{"formula": "Zn3S2Se", "sg": "P21", "xc": "HSE06@PBE", "computed widest gap near the Fermi level [eV]": 2.923, "computed gap between filled and empty levels [eV]": 2.923}
{"formula": "wurtzite zinc monoxide", "sg": "P6_3mc, #186", "case": "neutral O self-interstitial, O-rich limit, 36-atom supercell", "xc": "DFT-PBEsol", "formation energy [eV]": 1.76}
{"formula": "(010)-oriented Pt3Ge surface", "sg": "C2/m, #12", "case": "slab thickness = 7.8 Å", "xc": "DFT-PBE", "density of states within about 0.2 eV of the Fermi level [states/eV per atom]": 0.729}
{"formula": "(110)-oriented PtNi3Al4 surface", "sg": "P4/mmm, #123", "case": "slab thickness = 4.1 Å", "xc": "DFT-PBEsol", "work function [eV]": 4.87}
{"formula": "(0001)-oriented ReFe3 surface", "sg": "P6_3/mmc, #194", "case": "slab thickness = 4.0 Å", "xc": "DFT-PBEsol", "remark": "doubtful: it includes the strain energy of another functional's geometry", "surface energy [J/m2]": 3.46}
{"formula": "(110)-oriented rock-salt sodium hydride surface", "case": "slab thickness = 8.5 Å", "xc": "revPBE", "surface energy [J/m2]": 0.39}
{"formula": "Bi4S4I3Cl", "sg": "Pm, #6", "xc": "GLLB-SC", "electron effective mass [m_e]": 0.46}
{"formula": "(110)-oriented zinc-blende ZnSe surface", "sg": "F-43m, #216", "case": "slab thickness = 6.0 Å", "xc": "PET-OMat-S (machine-learned potential)", "surface energy [J/m2]": 0.33, "expt.": "surface energy 0.6 J/m² ((110) face, fracture energy, fracture experiments)"}